First-principles data

As₂H₃K₃Na₃P [R3, no. 146] was studied in GGA-PBEsol, where its E_f equals -0.3 eV atom⁻¹.

AsO₈SbSrZr [Cm, no. 8] was studied in SevenNet-l3i5+D3(BJ) (machine-learned potential), where its E_f equals -2.1 eV atom⁻¹.

Within HSE06+D3(BJ), Hf₃S₄Se₈Ti₂Zr [P1, no. 1] (remark: doubtful: it includes the strain energy of another functional's geometry) is found to have an E_f of -1.5 eV atom⁻¹.

Ti2Nb [I4/mmm] was studied in GGA-PBEsol, where its E_f equals 0.1 eV atom⁻¹.

Within optB88-vdW, CoNi5 [Cmmm] (remark: doubtful: it includes the strain energy of another functional's geometry) is found to have an E_f of 0.0 eV atom⁻¹.

Within GGA-PBEsol, AlCu₂Ni [I4/mmm, no. 139] is found to have an E_f of -0.3 eV atom⁻¹.

VPtGa [I4mm] was studied in r²SCAN+SOC, where its E_f equals -0.5 eV atom⁻¹.

Within r²SCAN+D3(BJ)-ATM+SOC, BiKSr [P6₃/mmc, no. 194] (remark: doubtful: it includes the strain energy of another functional's geometry) is found to have an E_f of -0.9 eV atom⁻¹.

BiSbSrZn [I4/mmm, no. 139] was studied in PET-OMat-S (machine-learned potential), where its E_f equals -0.5 eV atom⁻¹.

Within WC, AlCoLa₂O₆ [R3̄, no. 148] (remark: doubtful: it includes the strain energy of another functional's geometry) is found to have an E_f of -2.9 eV atom⁻¹.

Within MACE-MPA-0 (machine-learned potential), TiAlV2C4 [C2/m] is found to have an E_f of -0.3 eV atom⁻¹.

GeRhSc₂Si [C2/m, no. 12] was studied in vdW-DF3-opt1 (remark: doubtful: it includes the strain energy of another functional's geometry), where its E_f equals -1.0 eV atom⁻¹.

Ac₂AsCd₂O₂P [Imma, no. 74] was studied in r²SCAN, where its E_f equals -2.0 eV atom⁻¹.

Cl₃NY₂ [Pbcn, no. 60] was studied in HSE06, where its E_f equals -2.3 eV atom⁻¹.

Within GGA-PBEsol, Al₃Ga₂Zr [C2/c, no. 15] is found to have an E_f of -0.3 eV atom⁻¹.

Cd₆LaY [P4/mmm, no. 123] was studied in GGA-PBEsol, where its E_f equals -0.3 eV atom⁻¹.

Within PET-OMAD-S (machine-learned potential), a free-standing 2D crystal of Se₁₀Sn₂TiZr₂ [C2/m, no. 12] (layer number N = 1) (remark: doubtful: it includes the strain energy of another functional's geometry) is found to have an E_f of -0.9 eV atom⁻¹.

Within r²SCAN, Pb6Te3Se2S [Pmm2] is found to have an E_f of -0.6 eV atom⁻¹.

Within PET-OMat-S (machine-learned potential), ScPdAg [I4mm] is found to have an E_f of -0.6 eV atom⁻¹.

Within vdW-DF3-opt2, BiGa₄In [P6/mmm, no. 191] (remark: doubtful: it includes the strain energy of another functional's geometry) is found to have an E_f of 0.1 eV atom⁻¹.

Al₃Ni₅ [Cmmm, no. 65] was studied in SevenNet-0 (machine-learned potential), where its E_f equals -0.6 eV atom⁻¹.

CaCu₃O₆Sr₂ [C2/m, no. 12] was studied in SevenNet-0 (machine-learned potential), where its E_f equals -1.8 eV atom⁻¹.

PtSe₆Sn₂ [C2/m, no. 12] was studied in r²SCAN (remark: doubtful: it includes the strain energy of another functional's geometry), where its E_f equals -0.5 eV atom⁻¹.

Within PET-OMat-S (machine-learned potential), BaSrNiPtPb6 [Amm2] is found to have an E_f of -0.3 eV atom⁻¹.

PtZn₇ [Fm3̄m, no. 225] was studied in GGA-PBEsol, where its E_f equals -0.2 eV atom⁻¹.

Ba2Pt6GaAs [R-3m] was studied in BEEF-vdW (remark: doubtful: it includes the strain energy of another functional's geometry), where its E_f equals -0.7 eV atom⁻¹.

Li2ZnHfS4 [P-42m] was studied in SevenNet-0 (machine-learned potential), where its E_f equals -1.2 eV atom⁻¹.

AgAs₃Ge₂ [Cc, no. 9] was studied in r²SCAN, where its E_f equals 0.0 eV atom⁻¹.

FrAgSnCl5F [P1] was studied in r²SCAN, where its E_f equals -1.5 eV atom⁻¹.

Within GGA-PBEsol, Ga₂Ni₅Sb [I4/mmm, no. 139] is found to have an E_f of -0.3 eV atom⁻¹.

HgPtCl6 [C2/m] was studied in rVV10, where its E_f equals -0.6 eV atom⁻¹.

Within SevenNet-l3i5 (machine-learned potential), RhSr₂ [Fm3̄m, no. 225] is found to have an E_f of -0.1 eV atom⁻¹.